DFT results

WSeTe, sheet by r²SCAN (remark: doubtful) -> electron affinity 4.1 eV
Bi$_{2}$AsSb$_{3}$Se$_{4}$Te$_{5}$, two-dimensional structure by PBEsol+D3 (remark: doubtful) -> electron affinity 4.2 eV
SnGeS$_{2}$Se$_{2}$, two-dimensional structure, uniaxially strained by +1% along a shortest lattice vector by HSE06@PBE -> electron affinity 5.5 eV
InGa$_{5}$Te$_{6}$, two-dimensional structure, under an in-plane biaxial strain of -2.4% by LDA -> electron affinity 3.4 eV
BiCl$_{3}$, two-dimensional structure, cell parameters taken from YCl$_{3}$ by WC -> electron affinity 4.2 eV
ordered In$_{0.5}$Ga$_{0.5}$S, two-dimensional structure by PBEsol (remark: doubtful) -> electron affinity 4.2 eV
BiSb$_{3}$Te$_{6}$, two-dimensional structure by optB88-vdW -> electron affinity 4.5 eV
Ga2SeS, sheet by LDA -> electron affinity 3.9 eV
ordered Bi$_{2}$Se$_{1.5}$Te$_{1.5}$, two-dimensional structure by revPBE+D3(BJ) -> electron affinity 4.5 eV
Bi2Te2S, sheet, +1% biaxial strain in its plane by PBEsol -> electron affinity 4.6 eV
Hf$_{2}$ZrTi$_{2}$S$_{10}$, two-dimensional structure, uniaxial ΔL/L$_{0}$ = +1% along the in-plane direction orthogonal to a shortest lattice vector by r²SCAN+rVV10 -> electron affinity 5.5 eV
CrI$_{3}$, two-dimensional structure, under an in-plane biaxial strain of +1.5% by PBEsol -> electron affinity 4.5 eV
SnSe, two-dimensional structure, under an in-plane biaxial strain of +4.5% by PBEsol -> electron affinity 3.7 eV
PtSSe, two-dimensional structure by PBEsol (remark: doubtful) -> electron affinity 4.1 eV
SnPt$_{3}$S$_{2}$Se$_{6}$, two-dimensional structure, uniaxially strained by +0.8% along a shortest lattice vector by PBEsol -> electron affinity 4.6 eV
MoTe$_{2}$, two-dimensional structure by HSE06@PBE -> electron affinity 3.3 eV
Bi$_{3}$SbSe$_{6}$, two-dimensional structure by PBE0@PBE -> electron affinity 4.6 eV
As$_{2}$STe$_{2}$, two-dimensional structure by PBE+D3(BJ) (remark: doubtful) -> electron affinity 5.1 eV
Al$_{3}$Se$_{2}$S, two-dimensional structure by PBEsol -> electron affinity 4.0 eV
ordered W$_{0.5}$Mo$_{0.5}$Te$_{2}$, two-dimensional structure, under an in-plane biaxial strain of +0.8% by HSE06@PBE (remark: doubtful: the k-points may have missed a band edge, or a crossing of bands) -> electron affinity 3.5 eV
SnPtS$_{4}$, two-dimensional structure by r²SCAN -> electron affinity 4.9 eV
Ge$_{3}$Si$_{3}$P$_{4}$As$_{2}$, two-dimensional structure by r²SCAN+D3(BJ) (remark: doubtful) -> electron affinity 3.9 eV
HfSSe, two-dimensional structure by PBE -> electron affinity 5.1 eV
Ga2TeSe, sheet, +2% biaxial strain in its plane by PBEsol (remark: doubtful) -> electron affinity 4.5 eV
ordered WS$_{1.5}$Se$_{0.5}$, two-dimensional structure, under an in-plane biaxial strain of -1% by PBE (remark: doubtful) -> electron affinity 3.9 eV
PbSe, two-dimensional structure by HSE03 -> electron affinity 3.0 eV
ordered Sn$_{0.5}$Ge$_{0.5}$Te, two-dimensional structure by LDA (remark: doubtful) -> electron affinity 3.5 eV
MgO, two-dimensional structure by PBEsol -> electron affinity 2.0 eV
PtZrTiS$_{6}$, two-dimensional structure by HSE06 -> electron affinity 5.0 eV
GaSe, sheet, +1% biaxial strain in its plane by HSE06@PBE -> electron affinity 3.5 eV
ordered TiSe$_{1.5}$S$_{0.5}$, two-dimensional structure, under an in-plane biaxial strain of +3% by PBE -> electron affinity 5.7 eV
Ge2PBr, sheet by HSE06 -> electron affinity 4.1 eV